[PBEsol on r²SCAN+rVV10 geometries] 6-cation-layer brookite TiO2(001) slab in vacuum, indexed in a 9.2 × 5.4 × 5.1 Å basis, double-sided NH3 adsorption, 2 per side per 50 Å² cell (remark: not checked against measurements; sensitive to the arrangement of H): size of the vacuum-level shift from one face to the other = 0.01 eV
[r²SCAN on r²SCAN+rVV10 geometries] a free-standing (100) film of 6 cation layers cut from antipolar orthorhombic (Pbca) ZrO2, indexed on a 10.1 × 5.3 × 5.1 Å cell, with 2 × (O replaced by NH) on each face per 27 Å² cell (remark: not checked against measurements; sensitive to the arrangement of H): size of the vacuum-level shift from one face to the other = 0.00 eV
[PBEsol on r²SCAN+rVV10 geometries] unsupported 5-cation-layer Hf0.5Zr0.5O2 (111) slab cleaved from the monoclinic P21/c phase, alternating Hf/Zr layers, coverage of 3 H2O per 49 Å² surface cell on each side (remark: not checked against measurements; sensitive to the arrangement of H): size of the vacuum-level shift from one face to the other = 0.04 eV
[PBEsol on r²SCAN+rVV10 geometries] a free-standing (110) film of 2 cation layers cut from tetragonal (P42/nmc) HfO2, indexed on a 3.6 × 3.6 × 5.2 Å cell, with 2 H2O taken up on each face per 26 Å² cell (remark: not checked against measurements; sensitive to the arrangement of H): size of the vacuum-level shift from one face to the other = 0.01 eV